Mg4HfSiO8 (space group C2/m), at 12 GPa
functional: GGA-PBE
average volume per atom: 10.2 Å3/atom

AgAlGe2O6 (space group R-3)
functional: SevenNet-0 (machine-learned potential)
enthalpy of formation: -1.72 eV/atom

VSc7 (space group P-6m2, #187)
functional: BLYP
density of states N(E) averaged over approximately EF ± 0.2 eV: 1.929 states/eV per atom
degree of spin polarisation around EF: 8.53 %
largest local magnetic moment (spin contribution): 1.422 Bohr magnetons

MgLi2Si2O6 (space group R-3, #148), at 6 GPa
functional: GGA-PBE
electron effective mass m*: 0.51 mₑ

ordered Al0.5Ga0.5N (space group P4/mmm, #123), ε_[110] = +1%, uniaxial
functional: PBE+D3(BJ)
calculated minimum direct energy gap: 2.142 eV

Co2FeCrP2 (space group P-62m, #189)
functional: GGA-PBE
theoretical density: 7.247 g cm⁻³
mean distance to the closest neighbouring atom: 2.226 angstrom
unit cell dimension a: 5.717 angstrom
cell length c: 6.986 angstrom
average distance from the Co site to its 12 nearest neighbors: 2.491 angstrom

SnZrSr2O6 (space group P4/mcc, #124)
functional: r2SCAN meta-GGA
enthalpy of formation: -3.08 eV/atom

phosphorus (P), nanosheet, isotropic in-plane strain of -0.8%
functional: revPBE
energy relative to the unstrained structure: 1.213 meV/atom
avg. in-plane σ2D (tension > 0): -0.618 N/m

CoNiSi4 (space group R-3m), +1.5% uniaxial strain along [11-20]
functional: r2SCAN meta-GGA
remark: doubtful: it includes the strain energy of another functional's geometry
energy relative to the unstrained structure: 4.685 meV/atom

ordered ZnSe0.5Te0.5 (space group P3m1, #156)
functional: Stillinger-Weber (force field)
B0: 78 GPa

ordered Ga0.5Al0.5Bi (space group P3m1, #156)
functional: DFT-LDA
average volume per atom: 31.4 Å3/atom

ordered Ge0.5Si0.5O2 (space group Cmmm, #65), at 6 GPa
functional: GGA-PBEsol
unit cell dimension a: 6.011 angstrom
cell parameter along the b axis: 6.073 angstrom
cell length c: 2.773 angstrom
theoretical density: 5.404 g cm⁻³
mean distance to the closest neighbouring atom: 1.796 angstrom
shortest center-to-vertex distance in the Si coordination polyhedron: 1.780 angstrom

Cd5Se2Te3 (space group R3m)
functional: PBE+D3(BJ)
enthalpy of formation: -0.41 eV/atom

La2InAl2Sb (space group Imm2)
functional: r2SCAN meta-GGA
enthalpy of formation: -0.69 eV/atom

SnGeSb4Te8, nanosheet, +1.6% in-plane uniaxial strain perpendicular to the shortest lattice vector
functional: GGA-PBE
unit cell dimension a: 4.290 angstrom
cell parameter along the b axis: 7.591 angstrom
mean distance to the closest neighbouring atom: 3.001 angstrom
thickness t measured between outermost atomic centres: 11.27 angstrom
shortest center-to-vertex distance in the Ge coordination polyhedron: 2.821 angstrom
maximum first-shell bond length around germanium: 2.838 angstrom

Al3Zr4C6 (space group P6_3/mmc, #194), at 5 GPa
functional: SevenNet-l3i5 (machine-learned potential)
average volume per atom: 12.2 Å3/atom

AlIn2As3 (space group P3m1, #156)
functional: GW (G0W0 from PBE)
calculated minimum direct energy gap: 0.770 eV

Sn2GeCdO4, sheet
functional: r2SCAN meta-GGA
calculated minimum direct energy gap: 1.603 eV

LiPbAs (space group P42/mmc)
functional: GGA-PBEsol
average volume per atom: 27.2 Å3/atom

AlBNP (space group P-6m2, #187), ε_[11-20] = +1%, uniaxial
functional: r2SCAN meta-GGA
calculated energy band gap: 0.29 eV

CoVSi (space group F-43m, #216), +1% equibiaxial strain in (001)
functional: GGA-PBEsol
energy relative to the unstrained structure: 2.969 meV/atom
average in-plane normal stress (+ tensile, − compressive): 3.667 GPa

Cu3Co3MnNb (space group P-4m2, #115)
functional: GGA-PBEsol
enthalpy of formation: 0.04 eV/atom

AlGaSc4As6 (space group P3m1, #156)
functional: GGA-PBEsol
electron effective mass m*: 0.13 mₑ

CdI2-type hafnium diselenide, +0.5% equibiaxial strain in (0001)
functional: PET-OMat-S+D3(BJ) (machine-learned potential)
remark: without LO-TO splitting
highest optical phonon frequency at Γ: 218 1/cm